Calculated properties

## LaTaO4(101) slab in I4_1/a, No. 88, 9.7 Å film
DFT-PBEsol results
electron affinity: 1.2 eV

## HgZn3Te4(010) slab in Cm, No. 8, 8.7 Å film
DFT-HSE06 results
electron affinity: 3.5 eV

## CdZn3Se2Te2 in Cm, (010) surface, 8.4 Å film
DFT-HSE06 results
electron affinity: 3.5 eV

## Bi4Sb2S2Te7 in P1, No. 1, 2D slab, 2 layers
rVV10 results
remark: doubtful
electron affinity: 5.0 eV

## Cd3ZnS3Te(11-20) slab in P3m1, No. 156, 6.2 Å film
DFT-PBEsol results
electron affinity: 3.9 eV

## Na2CN2(100) slab in C2/m, No. 12, 7.1 Å film
rev-vdW-DF2 results
electron affinity: 2.2 eV

## sigma-Ni2P2O7 in P21/c, (010) surface, 4.9 Å film
DFT-PBEsol results
remark: not the ground state
electron affinity: 6.1 eV

## Cs2AgAuTe2(11-20) slab in P-6m2, No. 187, 7.1 Å film
TASK results
electron affinity: 1.4 eV